Calculated properties

Task: estimate the rev-vdW-DF2 result for MoO2/Mo(111) (simulation cell of 1.2 nm² in the surface plane) (remark: not checked against measurements).
Answer: average E_ads at 8.3 adsorbates/nm², negative for exothermic adsorption -6.30 eV, average E_ads at 10.0 adsorbates/nm², negative for exothermic adsorption -6.05 eV, average E_ads at 10.8 adsorbates/nm², negative for exothermic adsorption -5.91 eV and average E_ads at 11.6 adsorbates/nm², negative for exothermic adsorption -5.66 eV

Task: estimate the RPBE//rev-vdW-DF2 result for the reaction AlCl3* → AlCl2* + Cl* on Al-terminated θ-CuAl2(001) precovered with 2.2 hfac per nm² (1.83 nm² cell, hfac: hexafluoroacetylacetonate) (remark: the surface itself rearranges; counts from the reactant's rearranged layer; the search may have missed a lower arrangement of the layer).
Answer: saddle-point energy with respect to the gaseous reactant 0.89 eV

Q: What does r²SCAN give for Si on In's site next to Si on In's site in bixbyite In2O3 (Ia-3) (charge +2, C1 symmetry, local vibrational mode: the 8th highest of 8 found about its light atoms, mainly a stretch of O-Si) (remark: further local modes may be missing)?
A: The fractional contribution to the kinetic energy of the mode from one oxygen atom located 1.71 Å from the defect silicon is 0.32, the fraction of the mode's kinetic energy on a nearby O atom is 0.20, the E_kin(atom)/E_kin(mode) for the defect Si farther from its nearest O is 0.20, the fractional contribution to the kinetic energy of the mode from one oxygen atom located 1.67 Å from the defect silicon is 0.08, the fractional contribution to the kinetic energy of the mode from one oxygen atom located 1.68 Å from the defect silicon is 0.02 and the fractional contribution to the kinetic energy of the mode from one oxygen atom located 1.70 Å from the defect silicon is 0.02.

Q: What does DLPNO-CCSD(T)/CBS//B3LYP-D4 plus ωB97M-V/SMD solvation give for the reaction of H2O with SiF2(OH)(GeH3) in water to give SiF2(OH)2 and GeH4 (non-ionized species at 1 mol·L⁻¹ in pure water, solvent not modeled explicitly) (remark: checked against only a few measurements)?
A: The free-energy change ΔG from reactants to products at 25 °C is -108.0 kJ/mol.

Q: What does GGA-PBEsol give for polar orthorhombic (Pca21) HfO2 with Y on 6.25% of the cation sites, Gd on 6.25% of the cation sites and compensating vacancies on 3.12% of the O sites (stress-free, one quasi-random Hf28Y2Gd2O62 cell, uniform polarization reversal through the tetragonal structure) (remark: the same calculation in r2SCAN+rVV10 missed its lab check; real films switch at far lower fields)?
A: The forward-switching intrinsic E_c, from the steepest gradient of the energy–polarization path is 8.8 MV/cm and the backward-switching intrinsic E_c, from the steepest gradient of the energy–polarization path is 2.7 MV/cm.

Task: estimate the r²SCAN result for an O atom (bonded to 1 In and 2 Ga; to 1 In, 2 Ga and 1 Zn without the defect; 2.62 Å from the defect) at an O vacancy with one H 6.0 Å away (charge -1; as H on metal; the missing O was bonded to 1 In and 2 Ga; the metals nearest to the vacant site are In at 2.0 Å, Zn at 2.3 Å, Ga at 2.5 Å, Ga at 3.0 Å and In at 3.1 Å) in amorphous In-Ga-Zn oxide (In:Ga:Zn = 2:3:1) (remark: such values missed their lab check; a learned potential made the glass; it may ionize in a larger cell; metals trap two of the electrons, and in HSE06 such forms are almost never as stable as charge +1).
Answer: ¹⁷O C_Q 4.04 MHz and electric-field-gradient (EFG) asymmetry η 0.17

Task: estimate the rev-vdW-DF2 result for solid Pt(cod)(Me)Br (molecular crystal, P212121, Z = 4 (primitive cell)) (remark: this method missed its lab check on differences between like compounds).
Answer: ΔE_ZPE (gas minus crystal) -0.5 kJ/mol

Q: What does LAK on r2SCAN geometries give for a Zn atom (bonded to 4 O; 3.69 Å from the defect) at an O vacancy (charge +2; the missing O was bonded to 2 In and 1 Ga; nearest metals Ga at 2.3 Å, In at 2.5 Å, Zn at 2.6 Å, In at 2.9 Å and Zn at 3.2 Å) in amorphous InGaZnO4 (cooled at 3 K/ps) (remark: such values missed their lab check; a learned potential made the glass; includes a lasting rearrangement of the glass)?
A: The ⁶⁷Zn quadrupolar coupling constant C_Q is 19.8 MHz.

Q: What does r2SCAN+rVV10//rev-vdW-DF2 give for the elementary step CH2CCH2O* + * → CH2CCH2* + O* on Co(0001) (remark: the same calculation in rev-vdW-DF2 missed its lab check)?
A: The E_a from the adsorbed reactant is 0.49 eV.

Task: estimate the LC-ωPBE-D3(BJ)/SMD//B3LYP-D4 result for Si-Br bond cleavage in Si(SiH3)3-Br (cluster model of halogen-etched Si) by aqueous HF2⁻ (3 extra explicit H2O, [etchant] = 1 M, associative pathway) (remark: this method missed its lab check; rough, as its top isn't a saddle).
Answer: Gibbs free energy barrier at 25 °C (largest rise from the reactants or any preceding minimum) 25.2 kJ/mol and log10 of the reaction rate per bond in 1/s from the Eyring equation at 25 °C with 1 M etchant 8.4

Task: estimate the r²SCAN result for an excess Bi atom in non-crystalline W39Si23N38 (starting positions at the largest voids, after relaxation, mean over sites) (remark: this method missed its lab check; a learned potential made the glass; an estimate, as the glass settled further at some sites; the glass settled further at some sites; single hops understate the barrier to diffusion).
Answer: saddle-point solution energy of the lowest-barrier hop vs. bulk Bi 4.21 eV

Q: What does r²SCAN give for an In–Si defect pair (In_Ge–Si_Ge) in Ge-I (at the measured lattice, charge -1, atom: Ge with 3 Ge at 2.43 Å and 1 In at 2.56 Å, 2.6 Å from the defect)?
A: The ground-state Bader charge of Ge is -0.12 e and the Δq_Bader(Ge) relative to the pristine bulk is -0.12 e.